Relaxed structures from a DFT study of an O vacancy near the interface of orthorhombic Hf0.5Zr0.5O2(100) on amorphous Al2O3

They can include metastable forms and reference structures, such as a clean host or a free molecule. Learned potentials proposed many of the starting structures, and made any amorphous part.

A periodic cell (Al54Hf25O180Zr25), relaxed in HSE06:
284
Lattice="11.3069 0 0 0.0483 11.343 0 0 0 24.4208" pbc="T T T"
O 6.213 1.602 0.098
O 7.116 3.97 0.064
O 3.627 8.179 0.119
O 7.552 8.669 0.095
O 4.49 10.78 0.094
O 1.393 3.397 0.172
O 4.708 4.497 0.228
O 8.638 6.105 0.174
O 10.079 10.078 0.385
O 8.969 2.186 0.475
O 11.142 6.467 0.518
O 1.814 10.996 0.517
Zr 6.413 11.119 0.948
Zr 1.917 1.643 1.136
Zr 4.153 6.386 1.054
Zr 8.873 4.252 1.152
Zr 11.105 8.321 1.234
Hf 1.082 5.07 1.418
Hf 9.87 0.622 1.547
Hf 5.544 3.049 1.465
Hf 7.559 7.216 1.502
Hf 3.25 9.737 1.461
O 3.782 1.833 1.805
O 8.158 10.963 1.959
O 10.653 4.053 2.077
O 1.54 8.619 2.076
O 5.931 6.191 2.236
O 9.452 7.93 2.42
O 0.416 1.15 2.486
O 2.8 5.653 2.52
O 5.088 10.226 2.464
O 7.309 3.42 2.565
O 6.056 1.226 2.708
O 3.857 8.012 2.736
O 1.628 3.41 2.79
O 8.369 5.676 2.797
O 10.555 10.299 2.87
O 0.384 6.423 3.095
O 7.102 8.557 3.095
O 2.65 10.96 3.113
O 9.397 1.785 3.202
O 4.884 3.962 3.213
Zr 4.349 0.641 3.725
Zr 8.796 9.661 3.707
Zr 11.151 2.897 3.779
Zr 2.115 7.436 3.787
Zr 6.594 5.136 3.862
Hf 7.563 1.85 4.078
Hf 3.077 4.091 4.115
Hf 9.889 6.374 4.077
Hf 5.332 8.655 4.086
Hf 0.806 10.901 4.099
O 3.198 2.031 4.632
O 7.739 11.125 4.631
O 10.024 4.347 4.668
O 5.461 6.624 4.707
O 0.961 8.869 4.654
O 0.159 1.288 5.121
O 2.421 5.833 5.121
O 9.225 8.108 5.086
O 4.7 10.396 5.114
O 6.945 3.542 5.183
O 5.819 1.301 5.377
O 1.325 3.552 5.412
O 8.107 5.835 5.381
O 3.566 8.129 5.383
O 10.39 10.374 5.444
O 8.856 2.04 5.821
O 4.357 4.309 5.839
O 11.139 6.583 5.808
O 6.639 8.869 5.796
O 2.104 11.1 5.827
Zr 1.957 1.79 6.406
Zr 8.752 4.089 6.413
Zr 4.233 6.369 6.408
Zr 11.013 8.636 6.405
Zr 6.514 10.904 6.391
Hf 9.982 0.62 6.725
Hf 5.497 2.879 6.746
Hf 0.966 5.149 6.725
Hf 7.767 7.426 6.714
Hf 3.262 9.702 6.743
O 3.784 1.73 7.307
O 10.583 3.998 7.308
O 6.082 6.275 7.258
O 1.535 8.605 7.306
O 8.316 10.838 7.318
O 0.459 1.12 7.726
O 2.733 5.676 7.703
O 7.265 3.419 7.755
O 9.528 7.96 7.761
O 5.052 10.213 7.792
O 6.144 1.16 8.043
O 8.452 5.679 7.989
O 3.9 7.963 8.004
O 10.645 10.21 8.039
O 1.614 3.397 8.058
O 0.387 6.304 8.45
O 7.174 8.528 8.45
O 9.411 1.78 8.481
O 4.908 3.992 8.488
O 2.696 10.821 8.497
Zr 11.115 2.866 9.049
Zr 6.633 5.162 9.012
Zr 2.127 7.385 9.009
Zr 4.394 0.583 9.05
Zr 8.85 9.715 9.084
Hf 0.832 10.811 9.3
Hf 7.614 1.849 9.421
Hf 3.108 4.001 9.37
Hf 9.89 6.393 9.355
Hf 5.391 8.576 9.406
O 5.388 6.539 9.831
O 3.21 1.969 9.949
O 0.944 8.81 9.928
O 10.087 4.37 10.003
O 7.724 11.172 9.982
O 2.464 5.734 10.233
O 0.21 1.193 10.292
O 7.044 3.593 10.337
O 9.305 8.119 10.415
O 8.075 5.886 10.545
O 4.75 10.335 10.508
O 10.316 10.434 10.637
O 5.748 1.35 10.725
O 1.316 3.48 10.723
O 3.534 8.062 10.663
O 6.786 8.899 11.007
O 8.899 2.024 11.166
O 4.371 4.235 11.234
O 11.125 6.614 11.178
O 2.116 10.925 11.193
Zr 1.874 1.557 11.529
Zr 4.1 6.277 11.636
Zr 8.625 4.159 11.652
Zr 11.06 8.755 11.653
Zr 6.514 10.86 11.705
Hf 0.791 5.051 11.892
Hf 7.872 7.417 11.962
Hf 3.386 9.536 12.12
Hf 10.006 0.61 12.182
Hf 5.316 2.726 12.239
O 5.9 6.84 12.341
O 10.446 4.123 12.661
O 2.345 5.931 12.722
O 8.436 10.685 12.714
O 3.405 1.975 12.77
O 1.5 8.537 12.792
O 0.384 1.643 12.925
O 7.097 3.377 12.966
O 8.306 5.704 13.096
O 9.668 8.085 13.128
O 11.114 10.352 13.117
O 6.093 0.906 13.219
O 5.196 9.791 13.182
O 3.809 7.703 13.424
O 7.377 8.26 13.825
O 9.431 1.969 13.909
Al 10.969 2.981 13.948
O 1.361 3.877 13.912
Al 5.618 7.806 13.887
O 2.86 10.437 13.907
Al 2.103 7.158 14.046
O 4.397 3.791 14.149
Al 8.665 9.505 14.081
Al 2.873 2.895 14.199
Al 1.191 9.908 14.204
Al 7.922 2.723 14.362
O 0.295 6.372 14.466
Al 7.664 5.729 14.738
Al 10.163 7.353 14.744
Al 6.391 0.324 14.848
O 5.914 6.076 14.795
Al 4.197 9.947 15.018
Al 4.451 5.175 15.204
O 2.742 5.823 15.34
O 1.583 8.419 15.29
O 7.766 10.541 15.268
O 8.102 4.136 15.417
Al 0.961 4.974 15.413
O 10.021 9.049 15.401
O 7.005 1.803 15.494
O 2.311 2.079 15.546
O 5.252 8.521 15.49
O 10.808 3.865 15.588
O 8.883 6.613 15.728
O 0.765 10.953 15.655
O 5.053 11.317 15.811
Al 1.641 0.885 16.522
O 3.227 9.929 16.542
Al 11.002 9.94 16.602
Al 9.384 3.984 16.658
O 4.412 4.885 16.955
Al 6.084 8.146 17
Al 2.205 8.619 16.953
Al 8.2 10.296 16.96
Al 7.331 1.994 17.188
O 1.155 5.237 17.233
O 9.079 2.333 17.299
O 7.828 8.62 17.329
O 6.616 6.452 17.434
O 9.803 10.891 17.441
Al 2.897 5.656 17.512
Al 4.331 11.001 17.501
Al 8.48 6.866 17.652
O 7.297 0.298 17.75
O 0.458 1.36 17.77
O 3.112 7.378 17.773
O 0.695 9.122 17.819
O 2.784 0.636 17.862
O 6.446 3.235 17.878
Al 5.896 4.851 17.919
O 5.338 9.427 17.933
O 9.045 5.126 17.972
Al 10.096 1.183 18.229
Al 0.127 5.921 18.572
O 5.059 0.306 19.009
Al 1.639 1.079 19.184
O 3.142 5.342 19.317
Al 0.088 8.319 19.36
Al 6.89 0.119 19.464
O 1.25 6.98 19.49
Al 5.007 9.229 19.622
O 5.862 4.94 19.684
O 7.995 6.808 19.708
O 10.204 2.108 19.784
O 1.684 2.835 19.755
O 10.861 4.734 19.781
Al 3.085 7.237 19.77
O 5.012 7.488 19.871
O 3.233 9.199 19.854
O 8.781 0.182 20
Al 9.071 5.152 19.973
O 0.539 11.166 19.991
O 9.846 8.901 20.116
O 4.454 2.835 20.348
O 8.13 3.714 20.302
Al 3.054 3.879 20.256
Al 6.32 6.459 20.348
O 6.818 1.642 20.359
Al 0.09 3.205 20.411
O 6.42 10.033 20.362
O 2.761 0.54 20.518
Al 4.436 1.081 20.451
Al 6.282 3.385 20.489
Al 8.604 1.988 20.633
Al 10.247 10.595 20.657
Al 2.065 10.236 20.76
O 0.842 8.925 20.994
Al 8.927 7.699 21.139
O 9.312 5.995 21.584
O 3.056 7.168 21.819
O 2.512 4.293 21.945
O 5 0.302 21.97
O 7.757 8.71 22.027
O 0.215 2.762 22.125
O 6.427 6.259 22.084
Al 6.32 10.307 22.115
O 6.251 3.528 22.297
O 8.741 2.071 22.401
Al 0.282 8.107 22.432
O 2.792 10.092 22.427
O 10.291 10.563 22.41
O 0.475 6.352 22.456
O 5.31 8.895 22.561
Al 2.136 5.902 22.651
Al 3.609 8.551 22.811
Al 1.787 2.981 22.922
O 9.876 7.988 22.899
Al 3.639 0.142 23.112
Al 6.609 7.782 23.111
Al 10.064 6.002 23.303
O 2.728 1.602 23.395
Al 7.312 2.503 23.413
Al 10.187 2.474 23.419
Al 6.065 4.988 23.415
Al 8.849 9.578 23.406
O 7.426 10.865 23.4
O 10.043 4.226 23.788
O 0.814 8.944 23.848
Al 0.239 10.68 23.825
O 11.134 1.097 24.234
O 5.932 6.69 24.338
O 2.431 5.831 24.379

A periodic cell (Al108Hf50O361Zr50, charge +2), relaxed in HSE06:
569
Lattice="11.3553 11.343 0 -11.2586 11.343 0 0 0 24.4208" pbc="T T T"
O -4.139 15.301 0.045
O -7.678 8.16 0.148
O 3.632 8.161 0.114
O 7.591 8.627 0.059
O -3.757 8.659 0.116
O -6.823 10.751 0.091
O 4.504 10.753 0.093
O -5.062 12.935 0.087
O 6.246 12.943 0.093
O 7.162 15.308 0.063
O -2.608 17.425 0.146
O 1.387 3.376 0.163
O -2.669 6.097 0.176
O 1.437 14.709 0.216
O -6.544 15.829 0.214
O 4.752 15.834 0.25
O -1.222 10.043 0.409
O -1.156 21.374 0.363
O -0.162 6.441 0.507
O -9.496 10.97 0.505
O 1.821 10.972 0.529
O -2.289 13.511 0.492
O 9.013 13.516 0.47
O -0.104 17.779 0.468
Zr 4.158 6.37 1.046
Zr -4.894 11.115 0.961
Zr 6.408 11.129 0.961
Zr -9.342 12.972 1.134
Zr -2.383 15.577 1.145
Zr 4.21 17.718 1.093
Zr -2.432 4.242 1.153
Zr -0.193 8.285 1.245
Zr 1.973 12.949 1.177
Zr -0.143 19.619 1.209
Hf 1.088 5.053 1.413
Hf 1.131 16.393 1.44
Hf -3.736 7.208 1.521
Hf -8.056 9.73 1.482
Hf 3.259 9.717 1.465
Hf 9.921 11.947 1.542
Hf -5.717 14.386 1.459
Hf 5.593 14.385 1.479
Hf -3.686 18.541 1.487
Hf -1.387 11.941 1.572
O -7.478 13.163 1.795
O 3.841 13.164 1.826
O 8.165 10.937 1.937
O -3.155 10.951 1.968
O -0.651 4.044 2.072
O 1.548 8.611 2.08
O -0.609 15.39 2.079
O 1.586 19.945 2.061
O 5.941 6.177 2.215
O -5.371 6.193 2.252
O -1.853 7.919 2.43
O -1.793 19.261 2.399
O 0.418 1.141 2.479
O 2.801 5.645 2.514
O -6.218 10.22 2.471
O 5.093 10.223 2.469
O 0.465 12.478 2.514
O 2.849 16.983 2.542
O -3.948 14.757 2.555
O 7.359 14.759 2.57
O 3.866 8.002 2.732
O -5.203 12.565 2.705
O 6.118 12.559 2.704
O 1.631 3.399 2.783
O -2.934 5.663 2.802
O -7.454 8.006 2.754
O 1.672 14.745 2.812
O -2.883 17.01 2.784
O -0.758 10.294 2.889
O -0.71 21.646 2.868
O 0.383 6.427 3.079
O -4.204 8.549 3.108
O 7.107 8.541 3.075
O -8.66 10.956 3.112
O 2.653 10.964 3.107
O 0.429 17.765 3.071
O -1.861 13.123 3.211
O 9.447 13.118 3.19
O -6.375 15.299 3.205
O 4.934 15.301 3.223
Zr -2.513 9.653 3.724
Zr 8.795 9.651 3.695
Zr -6.908 11.98 3.73
Zr 4.402 11.98 3.731
Zr -0.157 2.891 3.774
Zr 2.12 7.43 3.785
Zr -0.112 14.231 3.793
Zr 2.16 18.771 3.797
Zr -4.709 5.13 3.875
Zr -4.662 16.473 3.853
Hf 3.078 4.086 4.111
Hf -1.414 6.368 4.079
Hf -5.972 8.649 4.101
Hf 5.34 8.648 4.081
Hf -10.507 10.898 4.1
Hf 0.809 10.895 4.11
Hf -3.696 13.189 4.079
Hf 7.619 13.19 4.081
Hf 3.128 15.428 4.131
Hf -1.37 17.71 4.073
O -3.568 11.124 4.638
O 7.742 11.118 4.619
O -8.06 13.37 4.629
O 3.248 13.369 4.641
O 1.01 20.208 4.648
O -1.283 4.339 4.666
O -5.844 6.62 4.72
O 5.465 6.616 4.696
O 0.965 8.863 4.655
O -1.231 15.689 4.671
O 0.157 1.285 5.119
O 2.423 5.828 5.117
O -2.081 8.101 5.094
O -6.608 10.394 5.121
O 4.702 10.389 5.114
O 0.205 12.627 5.137
O 2.467 17.175 5.134
O -2.03 19.446 5.075
O -4.313 14.883 5.179
O 6.995 14.88 5.191
O 1.325 3.548 5.406
O -3.2 5.831 5.385
O -7.741 8.125 5.394
O 3.573 8.122 5.378
O -5.441 12.643 5.376
O 5.87 12.641 5.373
O 1.374 14.891 5.425
O -3.149 17.175 5.375
O -0.864 21.713 5.445
O -0.916 10.368 5.453
O -0.163 6.578 5.803
O -4.665 8.87 5.804
O 6.646 8.864 5.786
O -9.204 11.098 5.828
O 2.107 11.097 5.829
O -2.402 13.383 5.825
O 8.906 13.379 5.819
O -6.901 15.647 5.834
O 4.406 15.651 5.849
O -0.113 17.924 5.8
Zr -2.553 4.086 6.415
Zr 4.235 6.364 6.402
Zr -0.291 8.63 6.407
Zr -4.792 10.905 6.395
Zr 6.516 10.9 6.384
Zr -9.301 13.131 6.403
Zr 2.006 13.129 6.412
Zr -2.506 15.43 6.413
Zr 4.279 17.711 6.418
Zr -0.245 19.975 6.401
Hf 0.97 5.145 6.721
Hf -3.538 7.423 6.718
Hf -8.045 9.704 6.747
Hf 3.266 9.696 6.737
Hf -1.274 11.962 6.729
Hf 10.034 11.96 6.723
Hf -5.761 14.222 6.744
Hf 5.549 14.219 6.75
Hf 1.015 16.491 6.732
Hf -3.491 18.765 6.708
O -0.723 3.999 7.306
O -5.228 6.278 7.269
O 6.084 6.273 7.253
O 1.54 8.599 7.301
O -2.991 10.84 7.322
O 8.318 10.835 7.311
O -7.474 13.073 7.307
O 3.835 13.073 7.308
O -0.677 15.346 7.315
O 1.582 19.948 7.309
O 0.46 1.119 7.729
O 2.737 5.673 7.702
O 0.509 12.462 7.74
O 2.783 17.017 7.723
O -1.779 7.96 7.763
O -6.254 10.213 7.801
O 5.055 10.21 7.788
O -3.993 14.762 7.756
O 7.316 14.762 7.767
O -1.731 19.302 7.756
O -2.858 5.679 7.99
O -7.411 7.967 8.014
O 3.903 7.96 8
O -0.658 10.21 8.041
O -5.114 12.504 8.043
O 6.195 12.5 8.035
O -2.808 17.023 7.992
O -0.613 21.553 8.04
O 1.614 3.396 8.053
O 1.661 14.741 8.065
O 0.387 6.305 8.445
O 7.175 8.528 8.447
O -4.133 8.528 8.458
O -8.611 10.823 8.503
O 2.698 10.821 8.492
O -1.845 13.126 8.486
O 9.46 13.122 8.478
O -6.349 15.336 8.486
O 4.955 15.334 8.494
O 0.433 17.656 8.451
Zr -0.193 2.869 9.044
Zr -4.682 5.167 9.016
Zr 2.127 7.388 9.002
Zr -6.865 11.932 9.049
Zr 4.439 11.926 9.037
Zr -4.627 16.506 9.011
Zr 2.17 18.739 9.012
Zr -2.455 9.72 9.08
Zr 8.848 9.718 9.074
Zr -0.143 14.211 9.054
Hf -1.417 6.396 9.347
Hf -10.478 10.82 9.298
Hf 0.835 10.824 9.298
Hf 3.107 4.007 9.362
Hf -5.915 8.582 9.408
Hf 5.39 8.578 9.397
Hf -3.646 13.202 9.416
Hf 7.661 13.199 9.412
Hf 3.153 15.358 9.372
Hf -1.373 17.743 9.35
O -5.93 6.545 9.841
O 5.391 6.542 9.831
O 0.95 8.819 9.922
O -8.048 13.318 9.949
O 0.992 20.164 9.935
O -1.23 4.372 9.996
O -3.575 11.183 9.987
O 7.727 11.176 9.976
O 3.268 13.32 9.951
O -1.155 15.727 10.014
O 2.46 5.737 10.234
O 0.203 1.197 10.298
O 0.258 12.543 10.311
O -4.209 14.943 10.343
O 2.492 17.087 10.258
O -2.001 8.123 10.414
O 7.062 14.934 10.356
O -1.957 19.468 10.418
O -3.239 5.891 10.543
O -6.556 10.344 10.521
O 4.751 10.336 10.505
O -0.991 10.442 10.632
O 10.312 10.441 10.637
O -3.178 17.231 10.554
O 1.312 3.486 10.714
O -7.778 8.073 10.674
O 3.534 8.065 10.656
O -5.506 12.701 10.724
O 5.801 12.69 10.702
O 1.375 14.824 10.724
O -4.519 8.912 11.015
O 6.784 8.902 11.009
O -0.18 6.622 11.171
O -9.193 10.934 11.205
O 2.123 10.936 11.189
O -2.35 13.388 11.165
O 8.941 13.377 11.161
O -6.889 15.584 11.228
O 4.411 15.605 11.237
O -0.131 17.979 11.178
Zr -9.385 12.913 11.524
Zr 1.939 12.91 11.535
Zr -2.678 4.169 11.645
Zr 4.1 6.282 11.63
Zr -0.242 8.764 11.639
Zr 4.145 17.636 11.648
Zr -0.208 20.111 11.649
Zr -4.778 10.877 11.701
Zr 6.517 10.864 11.689
Zr -2.623 15.504 11.655
Hf 0.797 5.062 11.88
Hf 0.853 16.418 11.857
Hf -3.424 7.428 11.955
Hf -3.39 18.763 11.958
Hf 3.388 9.543 12.104
Hf -7.91 9.558 12.112
Hf -1.237 11.967 12.164
Hf 10.052 11.966 12.169
Hf -5.941 14.081 12.232
Hf 5.396 14.081 12.175
O 5.902 6.842 12.343
O -5.405 6.854 12.346
O -0.857 4.131 12.65
O 2.349 5.934 12.724
O -2.862 10.709 12.715
O 8.429 10.691 12.713
O -0.783 15.499 12.663
O 1.499 8.548 12.786
O -7.855 13.319 12.773
O 3.476 13.377 12.758
O 2.375 17.288 12.761
O 1.544 19.901 12.802
O 0.382 1.646 12.926
O 0.44 13.012 12.931
O -4.166 14.743 12.974
O 7.145 14.742 12.959
O -2.976 5.724 13.088
O -1.625 8.107 13.123
O -0.188 10.372 13.106
O -2.932 17.06 13.11
O -1.593 19.438 13.142
O -0.158 21.706 13.122
O -6.096 9.795 13.203
O 5.199 9.799 13.188
O -5.162 12.265 13.222
O 6.141 12.267 13.195
O -7.496 7.73 13.43
O 3.804 7.716 13.411
O -3.906 8.274 13.828
O 7.373 8.251 13.84
O -1.884 1.981 13.904
Al -0.346 2.989 13.935
O 1.359 3.88 13.905
Al -5.67 7.843 13.868
Al 5.604 7.829 13.875
O -8.432 10.448 13.916
O 2.858 10.46 13.885
O -1.838 13.352 13.909
Al -0.3 14.339 13.941
Al 2.099 7.175 14.034
O 1.42 15.231 13.991
Al 2.145 18.554 14.042
Al -2.626 9.53 14.075
Al 8.642 9.517 14.075
O -6.863 15.147 14.131
Al 2.874 2.906 14.192
Al 1.193 9.926 14.187
Al 2.955 14.259 14.211
O 4.445 15.195 14.193
Al 1.245 21.283 14.177
Al -3.349 14.095 14.376
Al 7.963 14.083 14.351
O 0.307 6.385 14.453
O 0.331 17.744 14.565
Al -3.597 5.76 14.732
Al -1.119 7.381 14.727
Al -3.623 17.101 14.722
O -5.338 6.113 14.807
O 5.892 6.1 14.8
Al -4.864 11.683 14.846
Al 6.428 11.687 14.824
Al -1.134 18.71 14.758
Al -7.087 9.937 15.005
Al 4.191 9.979 14.995
Al 4.44 5.18 15.186
Al 4.571 16.572 15.211
O 2.736 5.837 15.345
O 1.577 8.437 15.284
O 7.74 10.547 15.267
O -3.533 10.562 15.272
O 1.6 19.804 15.299
O -3.212 4.156 15.402
Al 0.955 4.976 15.387
O -1.271 9.074 15.398
O -3.209 15.517 15.442
Al 0.939 16.289 15.418
O 2.866 17.316 15.386
O -1.278 20.409 15.424
O -6.028 8.517 15.49
O 5.219 8.539 15.48
O -4.251 13.158 15.513
O 7.042 13.163 15.48
O 2.452 13.391 15.543
O -0.505 3.873 15.582
O -10.535 11.01 15.624
O 0.769 10.982 15.636
O -8.927 13.479 15.58
O -0.507 15.233 15.595
O -2.364 6.613 15.731
O -6.248 11.315 15.815
O 5.056 11.334 15.805
O -2.415 17.973 15.772
O 3.224 9.957 16.52
Al 1.729 12.225 16.501
Al -9.604 12.264 16.516
Al -0.303 21.387 16.54
Al -1.94 4.015 16.64
O -8.047 9.886 16.552
Al -0.287 9.968 16.589
Al -1.914 15.413 16.665
O 4.371 4.843 16.932
Al 2.21 8.645 16.942
Al -5.111 8.168 16.957
Al 5.992 8.165 17
Al -3.081 10.336 16.959
Al 8.144 10.301 16.963
O 4.48 16.394 17.021
Al 2.167 20.042 16.959
O 1.143 5.24 17.213
Al -3.932 13.356 17.207
Al 7.348 13.362 17.173
O 1.331 16.414 17.216
Al 2.93 17.175 17.225
O -2.252 2.36 17.273
O 7.771 8.608 17.338
O -3.399 8.653 17.324
O -2.188 13.752 17.302
O -4.617 6.49 17.436
O -1.48 10.947 17.431
O 9.751 10.929 17.436
O -4.773 17.793 17.439
Al 2.885 5.669 17.466
Al -6.958 10.979 17.488
Al 4.333 11.019 17.493
Al -2.712 6.895 17.663
O 0.548 12.755 17.74
Al -3.009 18.172 17.651
O 0.455 1.322 17.786
O 3.108 7.386 17.758
O 0.717 9.17 17.812
O -3.938 11.664 17.786
O 7.321 11.667 17.755
O 6.47 14.623 17.846
O 0.676 20.583 17.783
O -5.926 9.392 17.899
O 5.309 9.457 17.945
O -8.469 11.954 17.852
O 2.833 11.964 17.866
O -4.838 14.577 17.909
Al -5.451 16.168 17.936
Al 6.01 16.26 17.919
O -2.304 5.094 17.984
O -2.194 16.574 17.993
O 2.83 18.753 17.99
Al -1.12 12.594 18.129
Al 10.121 12.576 18.175
O -0.968 7.158 18.277
Al 0.209 5.85 18.598
O -0.101 18.261 18.842
Al 0.781 16.819 18.88
O 5.087 11.697 18.999
O -6.212 11.527 19.052
Al -9.614 12.389 19.185
Al 1.699 12.385 19.174
O 3.109 5.329 19.286
Al 0.062 8.34 19.323
Al 0.098 19.863 19.323
O 1.227 6.99 19.478
Al -4.324 11.431 19.506
Al 6.883 11.492 19.465
Al 4.986 9.224 19.637
Al -6.234 9.299 19.591
O 2.569 16.839 19.562
O -3.253 18.203 19.642
O 1.659 2.806 19.743
O -3.312 6.803 19.735
O -5.402 16.293 19.692
O 5.802 16.327 19.683
O -1.136 2.074 19.779
O -0.459 4.71 19.767
Al 3.062 7.234 19.769
O -1.094 13.329 19.769
O 1.706 14.143 19.776
O -0.34 15.883 19.836
O -6.266 7.51 19.854
O 5.011 7.482 19.856
O -7.999 9.222 19.875
O 3.218 9.186 19.854
Al -2.106 16.457 19.921
Al 3.28 18.695 19.929
Al -2.257 5.152 19.958
O -10.765 11.037 20.02
O 0.537 11.164 19.994
O -2.558 11.458 20.148
O 8.736 11.546 20.054
O -1.414 20.317 20.111
Al 3.036 3.862 20.237
O -1.459 8.898 20.155
O -3.233 3.737 20.289
Al 6.338 6.474 20.332
O -4.482 12.982 20.343
O -6.818 14.162 20.309
O 4.437 14.231 20.333
O -3.099 15.033 20.259
Al 3.004 15.223 20.338
Al 0.068 3.177 20.41
Al -4.963 6.469 20.365
O -4.836 9.995 20.387
O 6.386 10.051 20.358
O 6.796 13.027 20.351
O -8.503 11.863 20.512
O 2.81 11.877 20.524
Al -6.81 12.408 20.456
Al 4.476 12.455 20.457
Al 0.105 14.347 20.483
Al -4.971 14.731 20.464
Al 6.272 14.766 20.499
Al -2.691 13.285 20.645
Al 8.59 13.355 20.63
Al -1.07 10.591 20.688
Al 10.162 10.672 20.665
Al -9.214 10.206 20.763
Al 2.06 10.225 20.771
O 1.089 19.97 20.82
O 0.843 8.916 20.988
Al -2.315 19.044 21.113
Al -2.373 7.697 21.172
O -1.907 17.329 21.502
O -1.973 5.983 21.571
O 3.062 7.149 21.804
O 3.156 18.489 21.838
O 2.494 4.273 21.924
O 7.771 8.714 21.996
O -6.26 11.612 21.968
O 5.047 11.662 21.973
O 2.558 15.589 22.029
O 0.199 2.732 22.115
O -4.887 6.254 22.092
O -3.55 8.696 22.06
Al -4.962 10.281 22.135
Al 6.317 10.312 22.116
O -4.776 17.602 22.06
O 0.268 13.982 22.176
O -5.011 14.873 22.271
O 6.261 14.881 22.301
O 0.48 6.344 22.444
Al 0.286 8.102 22.429
O -8.528 10.065 22.422
O 2.804 10.075 22.428
O 10.34 10.524 22.386
O -0.993 10.551 22.439
O -2.535 13.403 22.406
O 8.764 13.424 22.39
O 0.561 17.645 22.393
Al 0.355 19.396 22.364
O 5.319 8.884 22.546
Al 2.137 5.886 22.644
O -5.991 8.88 22.577
Al 2.209 17.214 22.696
Al 3.617 8.532 22.807
O -1.358 19.298 22.82
Al 1.775 2.961 22.913
O -1.428 7.971 22.904
Al -7.681 8.554 22.865
Al 1.823 14.273 22.986
Al -4.692 7.77 23.139
Al 6.627 7.776 23.091
Al -7.62 11.468 23.118
Al 3.696 11.465 23.122
Al -1.234 5.987 23.303
Al -1.188 17.304 23.27
Al -1.136 2.458 23.422
Al -2.449 9.566 23.435
Al 8.854 9.554 23.398
O 7.437 10.849 23.398
O -3.873 10.855 23.422
O -8.538 12.924 23.377
O 2.787 12.915 23.433
Al -3.973 13.838 23.398
Al 7.339 13.849 23.412
Al -5.182 16.331 23.402
Al 6.102 16.331 23.437
Al -1.095 13.767 23.456
O -1.267 4.211 23.78
O -1.212 15.536 23.759
O 0.883 20.248 23.772
Al 0.31 21.993 23.822
O 0.821 8.918 23.857
Al 0.247 10.653 23.853
O -0.186 1.068 24.222
O -5.381 6.676 24.349
O 5.931 6.679 24.308
O -0.131 12.407 24.279
O 2.435 5.809 24.369
O 2.484 17.168 24.409
